{"formula": "amorphous-phase Ga₂O₃", "case": "reaction Ga-O + H2S → Ga-SH + H-O of one molecule with one Ga-O bond, at one 1.79 Å bond picked for a low transition state and for a low product, with the attacked Ga bonded to 4 O, and the leaving O to 2 Ga at an angle of 103° to the bond, in the product", "xc": "r2SCAN+rVV10", "remark": "a learned potential made the glass; other bonds change too; the molecule falls apart with next to no barrier; the attacked bond doesn't fully break", "Bader charge on the attacked Ga atom [e]": 1.88, "AIM charge on the departing oxygen atom [e]": -1.29, "partial charge (Bader) on the molecule's S [e]": -0.49, "atoms-in-molecules (AIM) net charge of the transferred hydrogen [e]": 0.64}